## Y25Sb5Se18Cl2 [P1], middle pair
r²SCAN results
shortest Cl···Cl pair distance d$_{min}$: 5.765 Å

## Ni$_{2}$B$_{2}$ClF$_{9}$ [P1], intermediate pair configuration
r²SCAN results
remark: not the ground state
shortest Cl···Cl pair distance d$_{min}$: 3.864 Å

## Y$_{21}$Se$_{12}$Cl$_{2}$ [P-3], dopants on mutually distant sites
r²SCAN results
shortest Cl···Cl pair distance d$_{min}$: 6.738 Å